InGaZnO$_4$ (amorphous, quench rate = 270 K/ps), O atom (bonded to 1 In, 2 Ga and 1 Zn at 1.91 to 2.20 Å), pristine structure from quench run 1 by LAK on r2SCAN geometries (remark: such values missed their lab check; a learned potential made the glass) → quadrupole coupling C_Q of ¹⁷O 0.89 MHz
amorphous In-Ga-Zn oxide (In:Ga:Zn = 2:1:2), O atom (bonded to 1 In, 1 Ga and 1 Zn at 1.92 to 2.04 Å), defect-free, quenched sample 2 by LAK on r2SCAN geometries (remark: such values missed their lab check; a learned potential made the glass) → quadrupole coupling C_Q of ¹⁷O 2.71 MHz
a-GaZnO (Ga:Zn = 1:5), O atom (bonded to 1 Ga and 3 Zn; 2.99 Å from the defect) at an O vacancy holding two H (charge 0; as two H on metals; the missing O was bonded to 4 Zn; nearest metals Zn at 1.7 Å, Zn at 1.8 Å, Zn at 2.8 Å, Zn at 2.9 Å and Zn at 3.7 Å) by LAK on r2SCAN geometries (remark: such values missed their lab check; a learned potential made the glass) → quadrupole coupling C_Q of ¹⁷O -2.87 MHz